formula  symmetry  system  method  result
monoclinic ScInAl<sub>4</sub>N<sub>6</sub>  Cm  -  CHGNet 0.3.0+D3(BJ) (machine-learned potential)  volume per atom 11.7 Å^3/atom
tetragonal YGa<sub>2</sub>AlN<sub>4</sub>  P-42m  -  HSE06@PBE  calculated minimum direct band gap 3.401 eV
orthorhombic Ni<sub>2</sub>InAs  Pmn2<sub>1</sub>  -  MACE-MPA-0 (machine-learned potential)  G<sub>VRH</sub> 39.63 GPa; Young's modulus E in the Hill approximation 105.4 GPa
tetragonal Na<sub>3</sub>In<sub>2</sub>F<sub>5</sub>  I4/mmm  -  PBEsol  hole effective mass (harmonic mean over directions) 1.642 mₑ
cubic ZrPt  Pm-3m  -  LDA  density of electronic states g(E) within roughly 0.2 eV on either side of the Fermi level 0.985 states/eV per atom; average Fermi velocity 5.772 10⁵ m/s
Li2BiNbO6  R-3  -  PBEsol  crystal density 6.095 g/cm^3; avg. NN distance r<sub>NN</sub> 1.972 Å; length of lattice vector a 5.211 Å; unit cell dimension c 14.31 Å; average of the 6 shortest interatomic distances from the Bi site 2.109 Å
tetragonal HfTaC<sub>2</sub>  P4/mmm  -  WC  density of electronic states g(E) within roughly 0.2 eV on either side of the Fermi level 0.270 states/eV per atom; average Fermi velocity 7.975 10⁵ m/s
monoclinic Sn<sub>2</sub>Pt<sub>2</sub>S<sub>7</sub>Se  Cm  -3% [100] uniaxial strain  r2SCAN+rVV10  hole effective mass (harmonic mean over directions) 0.837 mₑ